amorphous indium gallium zinc oxide with an atomic ratio of In:Ga:Zn = 2:3:1, Ga atom (bonded to 4 O at 1.83 to 1.89 Å) (the lower in coupling of 2 such), defect-free, quenched sample 7
functional: LAK on r²SCAN geometries
remark: such values missed their lab check; a learned potential made the glass
C_Q (e²qQ/h) of ⁷¹Ga: 16.4 MHz

amorphous In-Ga-Zn oxide (In:Ga:Zn = 2:1:1), O atom (bonded to 3 In; 2.80 Å from the defect) at an O vacancy holding two H (charge +2; as one H on metal and a hydroxyl; the missing O was bonded to 1 In, 2 Ga and 1 Zn; nearest metals Ga at 1.7 Å, Zn at 2.0 Å, In at 2.2 Å, Ga at 2.9 Å and In at 3.8 Å)
functional: LAK on r²SCAN geometries
remark: such values missed their lab check; a learned potential made the glass
¹⁷O NMR quadrupolar coupling parameter C_Q: -3.10 MHz

reaction Ru(cymene)(tmm)* → Ru(cymene)* + tmm* on Ru(0001) precovered with 7.5 O per nm², 1.59 nm² cell, cymene: p-cymene, tmm: trimethylenemethane
functional: harmonic transition-state theory on RPBE//rev-vdW-DF2
remark: only an estimate, as no saddle converged; may be too fast, as any rise to the separated fragments isn't counted; the reactant is unbound in this method, so this means little
log10 of the forward rate constant in s⁻¹ at 200 °C: 10.8
log10 of the forward rate constant in s⁻¹ at 300 °C: 11.2
log10 of the forward rate constant in s⁻¹ at 400 °C: 11.4

bare AlN(10-10), reaction Ga(C2H5)3(g) → Ga(C2H5)2* + C2H5* (dissociative adsorption; Ga(C2H5)2 goes to the N atom and C2H5 to the Al atom) at two top atoms that face each other across a trough (bare Al and bare N), 1.23 nm² cell
functional: RPBE//r²SCAN+rVV10
remark: not checked against measurements
adsorption energy before reaction, E(adsorbed) − E(separated): -0.52 eV
E(product) − E(separated reactants): -0.69 eV

HfZrO4 (space group #7), lanthanum–tungsten complex (La_{Hf}–W_{Hf}), polar orthorhombic phase, Hf and Zr in alternate (001) planes, charge -2, spin 3/2, about C1 symmetry, nucleus: Zr with 7 O at 2.08 to 2.22 Å, 3.43 Å from the atom with the most spin
functional: DD-PBE0 on HSE06 geometries
remark: hardly checked against measurements for such a metal; the isotropic part is numerically unsure by about 3 MHz; the isotropic part lacks core polarization
isotropic hyperfine parameter a for zirconium-91: -6.86 MHz

bare, unpassivated (001) surface of the monoclinic polymorph of HfO2, surface Hf atom (bonded to 4 O, and to 2 F of the adsorbate; 0.8 Å below the adsorbate-free surface's top heavy atom) beside intact adsorbed SiF4, coverage 0.95 per nm²
functional: r²SCAN ΔSCF on r²SCAN+rVV10 geometries
remark: its lab check passed, but had no case like this; the surface is metastable, as it has a lower form; at best metastable, as a reacted form is lower; a bond of the surface opens; less sure for a transition metal in a compound
binding energy offset of the hafnium 4f7/2 photoemission peak from the substrate's own peak: 0.43 eV
initial-state component of the Hf 4f7/2 binding energy shift with respect to the substrate line: 0.11 eV
screening component of the substrate-referenced hafnium 4f7/2 binding-energy shift: 0.32 eV

wurtzite GaN (space group #186), sulfur–vacancy complex (S_{N}–V_{Ga}), charge 0, spin 1, about C1 symmetry, nucleus: Ga with 4 N at 1.92 to 1.95 Å, 1.94 Å from the atom with the most spin
functional: PBEsol on HSE06 geometries
remark: the isotropic part lacks core polarization
⁶⁹Ga isotropic hyperfine coupling: -39.8 MHz
Ga-69 dipolar hyperfine constant A_dip (A∥ = A_iso + 2A_dip): 1.65 MHz

C diffusion along the coincidence interface of Rh(111) with bcc Ta(110), matched at 6:5 surface cells, rotated by 19.5°, Ta strained by -0.4% and -2.4%
functional: r2SCAN
remark: this method missed its lab check; an idealized interface; metastable, as the host can rebuild around the defect
energy penalty for substitutional occupancy by C relative to its most stable state there: 1.94 eV

amorphous Zr2Al2O7, reaction Zr-O + HBr → Zr-Br + H-O of one molecule with one Zr-O bond, at one 2.19 Å bond picked as typical, with the attacked Zr bonded to 7 O, and the leaving O to 1 Al and 3 Zr at angles of 101°, 105° and 114° to the bond
functional: r²SCAN+rVV10
remark: this method missed its lab check on reaction energies; a learned potential made the glass; other bonds change too; the search is unsure in glasses with a metal; the attacked bond doesn't fully break
ΔGr (T = 25 °C, pi = 1 bar for every gas): 4.06 eV
ΔGr (T = 400 °C, pi = 1 bar for every gas): 4.71 eV
ΔGr (T = 900 °C, pi = 1 bar for every gas): 5.57 eV

amorphous In-Zn oxide (In:Zn = 1:1), Zn atom (with a share of the trapped electrons; neighbours O at 1.92, 2.00 and 2.16 Å; nearest metal In at 2.63 Å; 1.57 Å from the defect) at an O vacancy with one H 4.1 Å away (charge -1; as H on metal; the missing O was bonded to 2 In and 2 Zn; the metals nearest to the vacant site are Zn at 1.6 Å, In at 1.8 Å, In at 2.5 Å, In at 3.1 Å and Zn at 3.3 Å)
functional: HSE06 ΔSCF on r²SCAN geometries
remark: not checked against measurements; a learned potential made the glass; metals trap two of the electrons, and in HSE06 such forms are almost never as stable as charge +1; without the cell's charged background, about 0.2 eV higher per unit of positive charge
Zn 2p core-level shift (CLS) from the mean Zn binding energy in the pristine film: 0.17 eV

clean Cu(100) surface, O atom (bonded to C, and to 2 Cu of the surface; one of 2 alike) of intact adsorbed Mo(CO)6, coverage 0.99 per nm²
functional: r²SCAN on r²SCAN+rVV10 geometries
remark: at best metastable, as a reacted form is lower
net Bader charge of the oxygen atom in the ground state: -1.16 e
atoms-in-molecules (AIM) charge on O with the core vacancy present and its charge counted: -0.79 e
screening electrons gained by the adsorbate with the core hole (Bader count, which overstates charge transfer): 0.96

Ru at the Σ7 (321)[-111] symmetric tilt grain boundary in fcc Ir, one solute atom per 0.83 nm²
functional: r2SCAN
remark: only its sign was checked against measurements
Rice-Wang embrittlement energy per solute atom, signed negative for embrittlers and positive for cohesion enhancers, solute at its lowest-energy site on either fracture surface: -0.05 eV
ΔW_sep (solute at its lowest-energy fracture-surface site): -0.01 J m⁻²

AlCpCl2 adsorbed on Al-terminated Ni2Al3(10-11)
functional: rev-vdW-DF2
remark: this method missed its lab check
adsorption energy ΔE_ads (exothermic negative): -2.46 eV
formation energy ΔEf with respect to solid aluminum and gaseous CH4, HCl and H2: 1.19 eV

a-InGaZnO4 cooled at a rate of 3 × 10¹² K/s, O atom (bonded to 2 In and 1 Zn; to 2 In and 2 Zn without the defect; 3.69 Å from the defect) at an O vacancy with one H 3.6 Å away (charge -1; as H on metal; the missing O was bonded to 2 In and 1 Zn; the metals nearest to the vacant site are Zn at 1.4 Å, Ga at 1.5 Å, In at 2.4 Å, Zn at 2.9 Å and Zn at 3.5 Å)
functional: r2SCAN
remark: not checked against measurements; a learned potential made the glass; metals trap two of the electrons, and in HSE06 such forms are almost never as stable as charge +1; without the cell's charged background, about 0.2 eV higher per unit of positive charge; with the core hole its sign may differ
O 1s binding energy shift without final-state effects, relative to the O average in the defect-free film: -0.65 eV
defect-induced initial-state shift in the O 1s binding energy of the same atom: -0.56 eV

the reaction CHCCCHCO* → CHCCCH* + CO* on Rh(100)
functional: rev-vdW-DF2
remark: not checked against measurements
reaction energy with each species adsorbed separately: -0.84 eV

corundum (Al2O3), yttrium–vacancy complex (Y_{Al}–V_{O}), charge -1, spin 1/2, about C1 symmetry, nucleus: Al with 5 O at 1.88 to 2.07 Å, 2.87 Å from the atom with the most spin
functional: PBEsol on HSE06 geometries
e²qQ/h of ²⁷Al: -10.1 MHz
∫(ρ↑ − ρ↓) dV over the atom's Voronoi cell: 0.151 electrons

near-interfacial V_N in an amorphous Al2O3/Si3N4 bilayer, both layers amorphous, 4.1 Å into the amorphous Si3N4 from interface 2, at a site bonded to 2 Si
functional: TASK
remark: one site in one model; shallow levels aren't counted
stable charge state at the a-Si3N4 VBM: 1 e
stable charge state with the Fermi level at the conduction band minimum of a-Si3N4: -1 e

a bilayer of GaSe-type In2SSe (Se-In-In-S from the bottom) on GaSe-type In2SSe (S-In-In-Se from the bottom) sliding from AbbA BccB to AbbA CaaC stacking, sites lettered from the bottom, anions in capitals
functional: r²SCAN+rVV10
remark: not checked against measurements
lattice constant a (taken from the isolated layer and kept fixed): 3.930 Å
magnitude of the electrostatic potential step across a lone GaSe-type In2SSe layer on this lattice: 0.173 V
change in the potential step ΔV = V(vacuum above) − V(vacuum below): 12.6 mV
switchable P_2D (half the absolute change in vertical dipole per area): 0.056 pC/m
interlayer binding energy Eb: 14.91 meV/Å^2
energy barrier for interlayer sliding: 16.67 meV per unit cell

step in which adsorbed Co(CH2CHCH2)(CO)3 and adsorbed H react to give adsorbed Co(CO)3 and adsorbed CH3CHCH2 on Co/Si-terminated CoSi2(110)
functional: RPBE//rev-vdW-DF2
remark: an adsorbed state has a lower form, perhaps behind a barrier; the path may rise further; only an estimate, as no saddle converged
reaction barrier referenced to the separately adsorbed reactants: 0.40 eV

gas-phase dissociation SeMe(NiPr2)⁺ → Se(NiPr2)⁺ + CH3
functional: ωB97M-V//ωB97X-D3(BJ)
remark: not checked against measurements; the ion is at best metastable
dissociation energy D_0: 2.47 eV

InSb-I, gold in an interstitial position, in the growth that favours it most, with chemical potentials relative to the elements of -0.14 eV for Au
functional: r²SCAN+rVV10 with HSE06 band edges + a hydrogenic model with r²SCAN's band mass
remark: an unsure finite-size correction; a lower state may be missing; not checked against measurements
formation energy at the VBM for charge state 0: 1.25 eV

tetragonal TiTaN2 (space group #141), migration of the fluorine interstitial
functional: RPBE on rescaled r²SCAN geometries
remark: not checked against measurements; the real crystal is probably full of vacancies, unlike this ideal one
classical energy barrier to three-dimensional migration (no ZPE): 0.90 eV
migration energy Em for three-dimensional diffusion including r2SCAN ZPE: 0.90 eV

O vacancy with added N near the amorphous Al2O3/amorphous In3GaZn2O8 interface, 2.6 Å into the amorphous In3GaZn2O8 from interface 1
functional: TASK
remark: one site in one model; the glass itself may hold the carrier; the defect moves or rebonds away from this site; includes a wider rearrangement of the stack; an unsure charge correction; the same calculation in HSE06 missed its lab check
E(+5/+4) − EV, with EV of amorphous In3GaZn2O8: 0.98 eV

a-InGaO (In:Ga = 1:5), H atom (of a hydroxyl; nearest O at 0.967 and 2.29 Å; its O has Ga at 1.99 Å (which has 5 O), Ga at 2.18 Å (6 O), In at 2.25 Å (6 O)) at interstitial H (charge -1; as a hydroxyl; nearest metals Ga at 2.4 Å, Ga at 2.7 Å, In at 2.7 Å, Ga at 2.8 Å and In at 3.2 Å)
functional: r2SCAN
remark: such values missed their lab check, which had only other elements; a learned potential made the glass; it may ionize in a larger cell; metals trap two of the electrons, and in HSE06 such forms are almost never as stable as charge +1
quadrupolar coupling C_Q(²H): 0.299 MHz
asymmetry parameter of the nuclear quadrupole interaction: 0.03

TaF* dissociation to Ta* + F* on Si-terminated TaSi2(10-12) at a preadsorbed Cl density of 3.9 nm⁻², 1.53 nm² cell
functional: optB88-vdW//rev-vdW-DF2
remark: the same calculation in rev-vdW-DF2 missed its lab check on clean surfaces' barriers; an adsorbed state may be short-lived
reverse activation barrier from the separately adsorbed products: 0.17 eV

bare Pt(111) surface, ordered monolayer of the phosphonic acid C12H11O3P (R-PO(OH)2 → RPO3H* + ½ H2, R = biphenyl-4-yl), 3.75 molecules per nm², 1 per cell
functional: r²SCAN+rVV10 on rev-vdW-DF2 geometries
remark: not checked against measurements
per-molecule reaction energy ΔEr (from the uncoated surface and gaseous reactant, ΔEr < 0 favorable): -1.70 eV
bare-substrate work function: 5.85 eV

ZrS2/CuBiP2S6 heterostructure (monolayer on polar monolayer), √3×√3 on 1×1 cells, rotated by 30°, the polar layer strained to fit, the polar layer's dipole away from ZrS2, which lies on its side without the Cu
functional: r²SCAN+rVV10
remark: not checked against measurements
interlayer binding energy Eb: 15.52 meV/Å^2
interlayer gap Δz between the interfacial atomic planes: 3.080 Å
electrostatic potential offset of the upper vacuum from the lower vacuum: -0.341 V
transferred electron density Δn from the polar layer to ZrS2: 1.69 ×10¹² cm⁻²

unmodified NiAl (110) surface, ordered monolayer of the alkyne C20H38 (R-C≡CH → RCC* + ½ H2, R = octadecyl)
functional: optB88-vdW on rev-vdW-DF2 geometries
remark: this kind of calculation missed its lab check
most favorable packing density by energy per molecule (3.46 or 4.33): 4.33 molecules/nm²

diffusion of the interstitial O in bulk NiSi2
functional: PBEsol
remark: the same calculation in r2SCAN missed its lab check
migration energy: 0.74 eV

sinoite (Si2N2O), silicon-site cobalt, charge -2, spin 3/2, about C1 symmetry, nucleus: Si with 1 O at 1.56 Å and 3 N at 1.74 to 1.75 Å, 3.13 Å from the atom with the most spin
functional: DD-PBE0 on HSE06 geometries
∫(ρ↑ − ρ↓) dV over the atom's Voronoi cell: 0.007 electrons

molybdenum deposition on the (110) face of molybdenum via thermal ALD half-cycles of Mo(N(CH3)2)4 and (CH3)2NNH2, doses: 10 Pa for 2 s then 100 Pa for 10 s, with 5 s purges
functional: a mean-field microkinetic model on RPBE//rev-vdW-DF2 (worse than guessing on published processes)
remark: this model missed its lab check; the model has no sink for the precursor's carbon, so any that stays limits growth; saturation is unsure, as dense layers rebuild the surface; no growth of Mo, with solid C favoured; that may be false, as this functional puts deposition too far uphill
net growth per cycle of molybdenum at a deposition temperature of 100 °C: 0.00 atoms/nm²
net growth per cycle of molybdenum at a deposition temperature of 200 °C: 0.00 atoms/nm²
net growth per cycle of molybdenum at a deposition temperature of 300 °C: 0.00 atoms/nm²

oxygen vacancy with F added, close to the interface between Al2O3 and 4H-SiC(0001), 0.8 Å into the amorphous Al2O3 from interface 1, the Si face, (0001), of 4H-SiC against Al2O3
functional: TASK
remark: one site in one model; shallow levels aren't counted
stable charge state q for all Fermi levels in the 4H-SiC gap: 1 e